Simulation summary

PuSbTe (space group P4/nmm) by r2SCAN → calculated band gap 0.0 eV